| compound | case | theory | remark | result |
|---|---|---|---|---|
| amorphous Si3N4 film surface with NH2 and NH site densities of 4.3 and 4.3 nm⁻², respectively | reaction NH2* + EtOH → OEt* + NH3 (EtOH = ethanol), A = 1.16 nm², P = 10 Pa | transition-state theory on HSE06-D3(BJ)//r2SCAN+rVV10 | r2SCAN+rVV10 missed its lab check on sticking probabilities; its edge-sharing tetrahedra may be unusually reactive; one patch of a glass that a learned potential made; the slab has a lower form; with estimated vibrations | log10 of net reaction events per site per second at 150 °C, disregarding competing reactions -11.7; log10 of net reaction events per site per second at 250 °C, disregarding competing reactions -9.7; log10 of net reaction events per site per second at 350 °C, disregarding competing reactions -8.4; log10 of net reaction events per site per second at 450 °C, disregarding competing reactions -7.4 |
| clean (100) surface of TiN | reaction [C4H9S]* + Ru(tmm)(CO)3 → [C4H9S]Ru(tmm)(CO)2* + CO (Ru(tmm)(CO)3 = tricarbonyl(trimethylenemethane)ruthenium) at a full inhibitor layer of butanethiol (bound by BuSH → C4H9S* + ½ H2; 5.6 per nm²), less one molecule per cell,, A = 1.78 nm², P = 10 Pa | transition-state theory on rev-vdW-DF2//r2SCAN+rVV10 | not checked against measurements; from a constrained structure, not a true saddle; the final products' energy is unknown; the reference layer relaxed to a lower form; with estimated vibrations | log10 of net reaction events per site per second at 150 °C, disregarding competing reactions -39.0; log10 of net reaction events per site per second at 250 °C, disregarding competing reactions -32.0; log10 of net reaction events per site per second at 350 °C, disregarding competing reactions -27.2 |
| amorphous HfO2 with 6.7 OH per nm² | reaction MoCl5 → MoCl4* + Cl* at a full inhibitor layer of butanethiol (bound by BuSH + OH* → C4H9S* + H2O; 3.3 per nm²), 1.19 nm² cell, gas at 10 Pa | transition-state theory on HSE06-D3(BJ)//r2SCAN+rVV10 | not checked against measurements; from a constrained structure, not a true saddle; one patch of a glass that a learned potential made; other bonds change too; the product can fall back, so it assumes a further step that takes 1 s; with estimated vibrations | log10 of net reaction events per site per second at 250 °C, disregarding competing reactions -6.8; log10 of net reaction events per site per second at 400 °C, disregarding competing reactions -7.5; log10 of net reaction events per site per second at 550 °C, disregarding competing reactions -8.6 |
| methylated amorphous SiO2 (a model of SiOCH), with 2.8 Si-CH3 and 1.4 OH per nm² | reaction O-H* + Ru(tmm)(CO)3 → O-Ru(CO)3(tmm·H)* (Ru(tmm)(CO)3 = tricarbonyl(trimethylenemethane)ruthenium) at a full inhibitor layer of butyltrihydroxysilane (bound by Si(nBu)(OH)3 → SiC4H11O3* + H*; 2.8 per nm²), less one molecule per cell,, 1.45 nm² cell, gas at 10 Pa | transition-state theory on rev-vdW-DF2//r2SCAN+rVV10 | not checked against measurements; a higher saddle may lie on the way; a surface atom is drawn up, over an unknown barrier; an unconfirmed saddle; one patch of a glass that a learned potential made; the product can fall back, so it assumes a further step that takes 1 s; the slab may have a lower form; with estimated vibrations | log10 of net reaction events per site per second at 150 °C, disregarding competing reactions -14.2; log10 of net reaction events per site per second at 250 °C, disregarding competing reactions -13.4; log10 of net reaction events per site per second at 350 °C, disregarding competing reactions -13.4 |
| amorphous Al2O3 with 7.2 OH per nm² | reaction O-H* + Hf(NMe2)4 → O-Hf(NMe2)3* + HNMe2 (Hf(NMe2)4 = tetrakis(dimethylamido)hafnium) at a full inhibitor layer of acetylacetone (enol) (bound by Hacac + OH* → C5H7O2* + H2O; 3.6 per nm²), less one molecule per cell,, 1.11 nm² cell, gas at 10 Pa | transition-state theory on ωB97M-V//r2SCAN+rVV10 | not checked against measurements; an unconfirmed saddle; one patch of a glass that a learned potential made; the separated products may be too high; the slab has a lower form; with estimated vibrations | log10 of net reaction events per site per second at 150 °C, disregarding competing reactions -11.1; log10 of net reaction events per site per second at 250 °C, disregarding competing reactions -10.5; log10 of net reaction events per site per second at 350 °C, disregarding competing reactions -10.0 |
| Cu2O(100) model of the Cu native oxide, with 5.6 bridging OH sites per nm² | reaction Ru(EtCp)2 → C14H17Ru* + H* (by C-H scission; Ru(EtCp)2 = bis(ethylcyclopentadienyl)ruthenium) at a full inhibitor layer of butylphosphonic acid (bound by BuPO3H2 + OH* → PC4H10O3* + H2O; 5.6 per nm²), less one molecule per cell,, A = 1.43 nm², P = 10 Pa | transition-state theory on HSE06-D3(BJ)//r2SCAN+rVV10 | not checked against measurements; a surface atom is drawn up, over an unknown barrier; from a constrained structure, not a true saddle; the final products' energy is unknown; the reference layer relaxed to a lower form; with estimated vibrations | log10 of net reaction events per site per second at 150 °C, disregarding competing reactions -35.6; log10 of net reaction events per site per second at 250 °C, disregarding competing reactions -28.9; log10 of net reaction events per site per second at 350 °C, disregarding competing reactions -24.3 |
| bare Ru(0001) | reaction Ru(tmm)(CO)3 → Ru(tmm)(CO)2* + CO* (Ru(tmm)(CO)3 = tricarbonyl(trimethylenemethane)ruthenium) at a full inhibitor layer of pyridine (bound by pyridine → pyridine*; 2.5 per nm²), less one molecule per cell,, 1.57 nm² cell, gas at 10 Pa | transition-state theory on rev-vdW-DF2//r2SCAN+rVV10 | not checked against measurements; with estimated vibrations | log10 of net reaction events per site per second at 150 °C, disregarding competing reactions 4.2; log10 of net reaction events per site per second at 250 °C, disregarding competing reactions 4.2; log10 of net reaction events per site per second at 350 °C, disregarding competing reactions 4.1 |
| clean Cu(111) | reaction Mo(CO)6 → Mo(CO)5* + CO*, A = 0.88 nm², P = 10 Pa | transition-state theory on r2SCAN+rVV10 | this method missed its lab check on sticking probabilities; no saddle was found; the product can fall back, so it assumes a further step that takes 1 s | log10 of net reaction events per site per second at 150 °C, disregarding competing reactions 4.2; log10 of net reaction events per site per second at 250 °C, disregarding competing reactions 3.3; log10 of net reaction events per site per second at 350 °C, disregarding competing reactions 0.8; log10 of net reaction events per site per second at 450 °C, disregarding competing reactions -1.1 |
| amorphous TiO2 with 4.1 OH per nm² | reaction HfCpCl3 → Hf(C5H5)Cl2* + Cl* (HfCpCl3 = trichloro(cyclopentadienyl)hafnium), 1.46 nm² cell, gas at 10 Pa | transition-state theory on r2SCAN+rVV10 | this method missed its lab check on sticking probabilities; one patch of a glass that a learned potential made; the product can fall back, so it assumes a further step that takes 1 s; the product is barely a minimum; the saddle may be that of another motion | log10 of net reaction events per site per second at 150 °C, disregarding competing reactions -3.9; log10 of net reaction events per site per second at 250 °C, disregarding competing reactions -3.1; log10 of net reaction events per site per second at 350 °C, disregarding competing reactions -4.0; log10 of net reaction events per site per second at 450 °C, disregarding competing reactions -5.5 |
| clean W(110) | reaction Hf(NMe2)4 → Hf(NMe2)3* + NMe2* (Hf(NMe2)4 = tetrakis(dimethylamido)hafnium) at a full inhibitor layer of 3-hexyne (bound by hexyne → C6H9* + ½ H2; 3.4 per nm²), A = 1.48 nm², P = 10 Pa | transition-state theory on optB88-vdW//r2SCAN+rVV10 | not checked against measurements; from a constrained structure, not a true saddle; the final products' energy is unknown; with estimated vibrations | log10 of net reaction events per site per second at 150 °C, disregarding competing reactions -41.6; log10 of net reaction events per site per second at 250 °C, disregarding competing reactions -35.0; log10 of net reaction events per site per second at 350 °C, disregarding competing reactions -30.5 |
| (0001)-oriented wurtzite ZnO with a hydroxyl-terminated surface carrying 5.6 bridged OH groups/nm² | reaction aniline → NHPh* + H* (by N-H scission), A = 1.08 nm², P = 10 Pa | transition-state theory on rev-vdW-DF2//r2SCAN+rVV10 | this method missed its lab check on sticking probabilities; includes a rearrangement of the surface; the polar slab has an unscreened field; the product can fall back, so it assumes a further step that takes 1 s | log10 of net reaction events per site per second at 150 °C, disregarding competing reactions -3.2; log10 of net reaction events per site per second at 250 °C, disregarding competing reactions -4.7; log10 of net reaction events per site per second at 350 °C, disregarding competing reactions -6.2; log10 of net reaction events per site per second at 450 °C, disregarding competing reactions -7.3 |
| amorphous Ta2O5 with 4.7 OH per nm² | reaction O-H* + HfCl4 → O-HfCl3* + HCl at a full inhibitor layer of (dimethylamino)trimethylsilane (bound by SiMe3(NMe2) + H* → SiC3H9* + C2H7N; 3.9 per nm²), 1.27 nm² cell, gas at 10 Pa | transition-state theory on HSE06-D3(BJ)//r2SCAN+rVV10 | not checked against measurements; a higher saddle may lie on the way; an unconfirmed saddle; one patch of a glass that a learned potential made; the slab has a lower form; with estimated vibrations | log10 of net reaction events per site per second at 150 °C, disregarding competing reactions -29.1; log10 of net reaction events per site per second at 250 °C, disregarding competing reactions -23.6; log10 of net reaction events per site per second at 350 °C, disregarding competing reactions -19.9 |
| silicon (100) surface, 2×1 dimer reconstruction, with one chlorine atom on each dimer atom | reaction BCl3 → BCl2* + Cl* (opening one of the surface's Si-Si bonds), A = 1.18 nm², P = 10 Pa | transition-state theory on rev-vdW-DF2//r2SCAN+rVV10 | this method missed its lab check on sticking probabilities; the product can fall back, so it assumes a further step that takes 1 s | log10 of net reaction events per site per second at 150 °C, disregarding competing reactions -32.5; log10 of net reaction events per site per second at 250 °C, disregarding competing reactions -28.6; log10 of net reaction events per site per second at 350 °C, disregarding competing reactions -25.9; log10 of net reaction events per site per second at 450 °C, disregarding competing reactions -24.0 |
| a-WO3 surface (4.1 OH nm⁻²) representing the native oxide of tungsten | reaction butanal → butanal* (bound by its C and its O), A = 1.46 nm², P = 10 Pa | transition-state theory on rev-vdW-DF2//r2SCAN+rVV10 | this method missed its lab check on sticking probabilities; a higher saddle may lie on the way; an unconfirmed saddle; from a constrained structure, not a true saddle; one patch of a glass that a learned potential made; the product can fall back, so it assumes a further step that takes 1 s; with estimated vibrations | log10 of net reaction events per site per second at 150 °C, disregarding competing reactions -10.0; log10 of net reaction events per site per second at 250 °C, disregarding competing reactions -10.9; log10 of net reaction events per site per second at 350 °C, disregarding competing reactions -11.5; log10 of net reaction events per site per second at 450 °C, disregarding competing reactions -12.0 |